Computed values

YSc4AlN6 in Cm, V_Sc (q = 0) (site 4 of 4), 24-atom cell | optB86b-vdW (remark: doubtful: the moment doesn't fit the electron count, so bands are partly filled on this k-mesh) | net spin moment of the cell: 1.649 μB | largest spin moment on one atom: 0.290 μB
RhTe6Br3 in R-3c, S_Br, 1 in 12 | r2SCAN+D3(BJ) | net spin moment of the cell: 1 μB | largest spin moment on one atom: 0.121 μB
AgC2N3 in Pnma, Mg substituting for Ag, 1 in 8 | DFT (PBEsol) (remark: doubtful: the cell isn't fully relaxed) | net spin moment of the cell: 1 μB | largest spin moment on one atom: 0.075 μB
Zn3Mo2O9 in P2_1/m, W_Zn (site 2 of 3), 1 in 6 | r2SCAN meta-GGA | net spin moment of the cell: 1.999 μB
tetragonal SiS2, Fe_Si, 6.25% Fe | DFT (PBEsol) | net spin moment of the cell: 4 μB | largest spin moment on one atom: 2.743 μB
RuAgF6 in R-3, neutral Ag interstitial, 32-atom cell | AM05 | net spin moment of the cell: 11 μB | largest spin moment on one atom: 1.794 μB
Sc3InAl2N6 in Pm, Pb_Sc (site 2 of 3), 1 in 12 | DFT-LDA (remark: doubtful: the moment doesn't fit the electron count, so bands are partly filled on this k-mesh) | net spin moment of the cell: 0.895 μB | largest spin moment on one atom: 0.305 μB
Mg2InCr3S8 in R-3m, Fe_Mg, 1 in 4 | r2SCAN meta-GGA (remark: not the ground state) | net spin moment of the cell: 22 μB | largest spin moment on one atom: 3.402 μB
Al2TaNbO8 in C2, neutral Ta-on-Al antisite (site 2 of 2), 24-atom cell | SOGGA (remark: doubtful: the moment doesn't fit the electron count, so bands are partly filled on this k-mesh) | net spin moment of the cell: 1.134 μB | largest spin moment on one atom: 0.348 μB
Rb2KNbO4 in I-42m, V_K (q = 0), 40-atom cell | DFT (PBEsol) | net spin moment of the cell: 1 μB | largest spin moment on one atom: 0.074 μB
Ga6AlAs7 in R3, neutral As vacancy (site 1 of 3), 42-atom cell | DFT (PBEsol) (remark: doubtful) | net spin moment of the cell: 0.241 μB | largest spin moment on one atom: 0.019 μB
Na2AuBi in Cmcm, Sn substituting for Bi, 1 in 8 | HSE06 hybrid DFT (remark: doubtful) | net spin moment of the cell: 0.253 μB | largest spin moment on one atom: 0.057 μB
alpha-SrSiO3 in C2/c, B_Si (site 1 of 2), 1 in 6 | TASK | net spin moment of the cell: 1 μB | largest spin moment on one atom: 0.431 μB
delafossite AgAlO2 in R-3m, As_O, 1 in 14 | DFT (PBEsol) | net spin moment of the cell: 1 μB | largest spin moment on one atom: 0.290 μB
Al7PAs6 in R3m, V_As (q = 0) (site 4 of 6), 42-atom cell | DFT (PBEsol) (remark: doubtful: the moment doesn't fit the electron count, so bands are partly filled on this k-mesh) | net spin moment of the cell: 0.754 μB | largest spin moment on one atom: 0.060 μB
MgAl2O4 in Cmcm, Co_Al, 1 in 20 | r2SCAN meta-GGA | net spin moment of the cell: 4 μB | largest spin moment on one atom: 2.974 μB
MnV2ZrO6 in R3, Cd_V (site 1 of 2), 1 in 8 | DFT (PBEsol) | net spin moment of the cell: 7 μB | largest spin moment on one atom: 4.048 μB
Cs2KIrH6 in Fm-3m, V_Cs (q = 0), 40-atom cell | mTASK | net spin moment of the cell: 1 μB | largest spin moment on one atom: 0.253 μB
γ-InSe in R3m, Be substituting for Se (site 1 of 2), 1 in 14 | rVV10 (remark: doubtful: the moment doesn't fit the electron count, so bands are partly filled on this k-mesh) | net spin moment of the cell: 1.798 μB | largest spin moment on one atom: 0.313 μB
Y3GaS6 in Cmc2_1, Pb_Ga, 1 in 4 | r2SCAN+rVV10 | net spin moment of the cell: 1 μB | largest spin moment on one atom: 0.258 μB
tetragonal SrHfO3 in I4/mcm, Zr_Sr, 1 in 8 | r2SCAN+rVV10 | net spin moment of the cell: 2 μB | largest spin moment on one atom: 0.918 μB
Sc2Br2Cl in C2/m, Sc_i (q = 0), 30-atom cell | r2SCAN+D3(BJ) (remark: doubtful) | net spin moment of the cell: 1 μB
ordered InP0.625As0.375 in P3m1, V_In (q = 0) (site 2 of 8), 48-atom cell | r2SCAN meta-GGA (remark: doubtful) | net spin moment of the cell: 1.099 μB
CuSeO4 in C2/c, V_Se (q = 0), 36-atom cell | DFT (PBEsol) | net spin moment of the cell: 2 μB | largest spin moment on one atom: 0.599 μB
Mg4HfSnO8 in F-43m, Sb_Sn, 1 in 4 | r2SCAN+D3(BJ) | net spin moment of the cell: 1 μB | largest spin moment on one atom: 0.143 μB
Li3VOF5 in P1, Fe_V, 1 in 4 | BEEF-vdW (remark: doubtful: the moment doesn't fit the electron count, so bands are partly filled on this k-mesh) | net spin moment of the cell: 6.715 μB | largest spin moment on one atom: 3.018 μB
YSc5AlN7 in Cm, V_Sc (q = 0) (site 2 of 5), 28-atom cell | r2SCAN meta-GGA (remark: doubtful: the moment doesn't fit the electron count, so bands are partly filled on this k-mesh) | net spin moment of the cell: 2.27 μB | largest spin moment on one atom: 0.539 μB
Pd4Ni5 in I4/mmm, neutral Ni vacancy (next to 8 Ni and 4 Pd), 27-atom cell | r2SCAN meta-GGA (remark: doubtful) | net spin moment of the cell: 16.1 μB
H3GaNF3 in C2, Zn_Ga, 1 in 6 | DFT (PBEsol) (remark: doubtful: it relaxed to a cell whose proportions differ from the given one's by over 8%) | net spin moment of the cell: 1 μB | largest spin moment on one atom: 0.210 μB
KFeAs in P4/nmm, Cu_Fe, 1 in 8 | mBEEF (remark: doubtful) | net spin moment of the cell: 13.14 μB | largest spin moment on one atom: 2.267 μB
Cs2PoCl2Br4 in I4/mmm, Bi_Po, 1 in 4 | r2SCAN+D4 | net spin moment of the cell: 1 μB | largest spin moment on one atom: 0.132 μB
UV2O6 in P-31m, Kr_i (q = 0), 27-atom cell | r2SCAN meta-GGA | net spin moment of the cell: 10 μB | largest spin moment on one atom: 1.666 μB